compound, system, functional, remark, transition-state energy (relative to the separated reactants) [eV], activation barrier (from the adsorbed state) [eV], reaction energy (from the separated reactants to the adsorbed products) [eV]
amorphous SiO2 with 4.1 OH per nm², "reaction O-[C5H13O2Si]* + MoO2Cl2 → O-MoOCl2(O[C5H13O2Si])* at a full inhibitor layer of trimethoxy(propyl)silane (bound by Si(nPr)(OMe)3 + H* → SiC5H13O2* + CH4O; 2.8 per nm²), 1.45 nm² cell", ωB97M-V//r2SCAN+rVV10, not checked against measurements; one patch of a glass that a learned potential made; the slab has a lower form, 0.93, 1.39, -0.15